DFT results

amorphous phase of TiSi₂O₆, reaction Si-O + H2O → Si-OH + H-O of one molecule with one Si-O bond, representative scissile bond of 1.61 Å, attacked Si center 4-fold coordinated by O, departing O 2-fold by Si with a bond angle of 134° by PBE0-D3(BJ) on r2SCAN+rVV10 geometries (remark: a learned potential made the glass) => computed gap of the cell at Γ (before the molecule comes) 5.76 eV, computed gap of the cell at Γ (with the molecule beside it, before it reacts) 5.85 eV
amorphous phase of GeS₂, reaction Ge-S + NH3 → Ge-NH2 + H-S of one molecule with one Ge-S bond, single reaction site picked for a low TS: breaking bond 2.14 Å, first shell of attacked Ge 3 S, first shell of leaving S 2 Ge, angle at leaving atom 100° by PBE0-D3(BJ) on r2SCAN+rVV10 geometries (remark: a learned potential made the glass; the attacked bond doesn't fully break) => computed gap of the cell at Γ (at the transition state) 3.15 eV, computed gap of the cell at Γ (in the product) 3.14 eV
amorphous phase of HfAl₂O₅, reaction Hf-O + HBr → Hf-Br + H-O of one molecule with one Hf-O bond, at one 2.96 Å bond picked as typical, with the attacked Hf bonded to 6 O, and the leaving O to 3 Al at angles of 74°, 77° and 136° to the bond by PBE0-D3(BJ) on r2SCAN+rVV10 geometries (remark: a learned potential made the glass; the molecule falls apart with no barrier; the search may have missed a lower form) => computed gap of the cell at Γ (in the product) 5.39 eV
amorphous phase of La₂Si₂O₇, reaction La-O + HBr → La-Br + H-O of one molecule with one La-O bond, a single bond of length 2.4 Å selected for low TS energy, target La bound to 9 O, departing O bound to 1 Si plus 2 La at 103° and 134° from the bond by PBE0-D3(BJ) on r2SCAN+rVV10 geometries (remark: a learned potential made the glass) => computed gap of the cell at Γ (before the molecule comes) 6.68 eV